DFT results

We ran BLYP on the (010) surface of ordered Zr0.5Ti0.5Si (P2_1/m, #11) (5.5 Å thick film) (remark: doubtful: it includes the strain energy of another functional's geometry) and found that its E_surf is 1.30 J/m^2.
We ran SevenNet-0 (machine-learned potential) on the (100) surface of strontium silver silicide (SrAg2Si2) (I4/mmm, #139) (6.6 Å thick film) and found that its E_surf is 0.73 J/m^2.
When the (010) surface of platinum palladium telluride (PtPdTe4) (P2_1/c, #14) (9.9 Å thick film) is calculated with PET-OMAD-S (machine-learned potential), the E_surf is 0.34 J/m^2.
When the (11-20) surface of ordered Ba0.5Ca0.5F2 (R-3m, #166) (8.3 Å thick film) is calculated with PET-MAD-S 1.6+D3(BJ) (machine-learned potential), the E_surf is 0.54 J/m^2.
We ran LDA on the (11-20) surface of InGa3Sb4 (R3m) (6.7 Å film) (remark: doubtful: it includes the strain energy of another functional's geometry) and found that its E_surf is 0.61 J/m^2.
When the (100) surface of ordered InP0.4As0.4Sb0.2 (I-4m2, #119) (8.6 Å thick film) is calculated with PBE (remark: doubtful: it includes the strain energy of another functional's geometry), the E_surf is 0.47 J/m^2.
We ran EAM (force field) on the (010) surface of intermetallic TiMo (Cmmm, #65) (21.0 Å thick film) and found that its E_surf is 1.76 J/m^2.
We ran vdW-DF-cx on the (001) surface of B19 MoIr (Pmma, #51) (4.8 Å thick film) (remark: doubtful: it includes the strain energy of another functional's geometry) and found that its E_surf is 3.18 J/m^2.
When the (11-20) surface of Ti2NCl (P-6m2) (6.0 Å film) is calculated with LDA (remark: doubtful: it includes the strain energy of another functional's geometry), the E_surf is 1.49 J/m^2.
When the (100) surface of intermetallic NbW (Cmmm, #65) (4.8 Å thick film) is calculated with PBE (remark: doubtful: it includes the strain energy of another functional's geometry), the E_surf is 3.25 J/m^2.
We ran r²SCAN on the (110) surface of intermetallic Li2RhGa (F-43m, #216) (4.2 Å thick film) (remark: doubtful: it includes the strain energy of another functional's geometry) and found that its E_surf is 0.94 J/m^2.
We ran PBEsol on the (0001) surface of nickel sulfide (Ni3S2) (R32, #155) (9.3 Å thick film) and found that its E_surf is 1.55 J/m^2.
We ran MACE-MPA-0 (machine-learned potential) on the (0001) surface of C40 NbSi2 (4.4 Å thick film) (remark: doubtful) and found that its E_surf is 1.83 J/m^2.
When the (11-20) surface of wurtzite CdS (P6_3mc, #186) (6.2 Å thick film) is calculated with Stillinger-Weber (force field), the E_surf is 0.92 J/m^2.
When the (001) surface of cubic RuSe2 (8.9 Å thick film) is calculated with PET-MAD-S 1.6 (machine-learned potential), the E_surf is 1.07 J/m^2.
When the (111) surface of cubic Li2S (9.9 Å thick film) is calculated with PBE, the E_surf is 0.33 J/m^2.
When the (11-20) surface of scandium gallium aluminum nitride (ScGaAlN3) (P3m1, #156) (4.8 Å thick film) is calculated with PBEsol, the E_surf is 1.79 J/m^2.
When the (0001) surface of dhcp Co (P63/mmc) (10.1 Å film) is calculated with MACE-MPA-0 (machine-learned potential), the E_surf is 2.24 J/m^2. Experimentally, Co (phase not stated) has a mean surface energy of 2.282 J/m² (high temperature, printed temperature unit doubtful).
When the (110) surface of LiGaS2 (I-42d) (4.0 Å film) is calculated with optB88-vdW (remark: doubtful: it includes the strain energy of another functional's geometry), the E_surf is 0.51 J/m^2.
We ran PBEsol on the (001) surface of cubic PdSe2 (9.3 Å thick film) (remark: doubtful: it includes the strain energy of another functional's geometry) and found that its E_surf is 0.52 J/m^2.
When the (100) surface of PdSeS (Pca2_1, #29) (11.7 Å thick film) is calculated with WC (remark: doubtful: it includes the strain energy of another functional's geometry), the E_surf is 0.52 J/m^2.
We ran PET-OMAD-S (machine-learned potential) on the (010) surface of niobium vanadium nitride (Nb3V2N5) (Amm2, #38) (21.4 Å thick film) and found that its E_surf is 3.01 J/m^2.
We ran PBEsol on the (100) surface of MnP-type NiSi (Pnma, #62) (5.1 Å thick film) and found that its E_surf is 2.40 J/m^2.
When the (100) surface of intermetallic AgCuAl (I4mm, #107) (7.9 Å thick film) is calculated with EAM (force field), the E_surf is 1.27 J/m^2.
We ran PBE on the (10-11) surface of tin phosphide (Sn4P3) (R-3m, #166) (10.4 Å thick film) and found that its E_surf is 0.48 J/m^2.
When the (10-10) surface of hcp Cd (12.7 Å thick film) is calculated with WC (remark: doubtful: it includes the strain energy of another functional's geometry), the E_surf is 0.50 J/m^2. Experiment gives Cd (phase not stated) a mean surface energy of 0.67 J/m² (573 K).
We ran MS2 on the (110) surface of intermetallic IrRh (Pmmm, #47) (8.9 Å thick film) (remark: doubtful: it includes the strain energy of another functional's geometry) and found that its E_surf is 2.69 J/m^2.
When the (100) surface of monoclinic CoGe (5.8 Å thick film) is calculated with PBEsol (remark: doubtful: it includes the strain energy of another functional's geometry), the E_surf is 2.11 J/m^2.
When the (10-10) surface of δ′-NbN (10.2 Å thick film) is calculated with PET-OMat-S (machine-learned potential), the E_surf is 1.77 J/m^2.
We ran PET-MAD-S 1.6 (machine-learned potential) on the (010) surface of ZrTiO4 (P21212) (5.1 Å film) and found that its E_surf is 1.18 J/m^2.
When the (11-20) surface of InGaNAs (P3m1) (3.7 Å film) is calculated with PET-OMat-S (machine-learned potential), the E_surf is 0.37 J/m^2.
When the (001) surface of Ag (Fm-3m, #225) (14.2 Å thick film) is calculated with PBEsol, the E_surf is 1.07 J/m^2. When Ag (Fm-3m) is measured, the mean surface energy is 1.14 J/m² (crystal-vapour).